Calculated properties

La2RuSi (R3m, #160) was studied in r2SCAN+SOC, where its density of states within about 0.2 eV of the Fermi level equals 0.906 states/eV per atom and its mean Fermi velocity equals 2.320 10⁵ m/s.
Within PBEsol, a TiRhPtAu(100) slab (I-4m2, #119) (11.9 Å thick layer) is found to have a density of states within about 0.2 eV of the Fermi level of 0.705 states/eV per atom.